r2SCAN gives Hf$_{5}$Rb$_{4}$O$_{12}$ (P$\bar{3}$m1) a number of electrons in occupied 4p states per Rb atom of 5.9, a mean energy of the filled rubidium 4p states measured from the valence band edge of -8.97 eV, a number of electrons in occupied 5d states per Hf atom of 1.8, a mean energy of the filled hafnium 5d states measured from the valence band edge of -2.98 eV, a number of electrons in occupied 2p states per O atom of 5.0 and a mean energy of the filled oxygen 2p states measured from the valence band edge of -2.10 eV.